DFT results

We ran r²SCAN on ScBr3 [No. 167] and found that its formation energy is -1.88 eV per atom. Experimentally, ScBr3 (R-3) has a formation enthalpy of -743.1 kJ/mol (298 K).